Simulation summary

When a Ga atom (neighbours O at 1.88, 1.94, 2.02 and 2.05 Å; H at 1.59 Å; nearest metal Ga at 3.02 Å; 1.59 Å from the defect) at an O vacancy holding one H (charge -1; as H on metal; the missing O was bonded to 2 In and 2 Ga; nearest metals Ga at 1.8 Å, Ga at 2.3 Å, In at 2.5 Å, Zn at 3.4 Å and In at 3.5 Å) in amorphous InGaZnO4 cooled from the melt at 270 K/ps is calculated with LAK on r2SCAN geometries (remark: such values missed their lab check; a learned potential made the glass; the structure isn't a minimum in HSE06; it may ionize in a larger cell; metals trap two of the electrons, and in HSE06 such forms are almost never as stable as charge +1; includes a lasting rearrangement of the glass), the ⁷¹Ga QCC (C_Q) is -24.0 MHz and the EFG asymmetry parameter η is 0.20.